Simulation summary

Crystal; Space group; System; Theory; Computed band gap [eV]
NbSeF2; P4/mmm, tetragonal; same cell size and shape as NbSF2; SCAN; 0.00
SnMoO4F2; Pmmm, orthorhombic; under 4 GPa pressure; WC; 0.00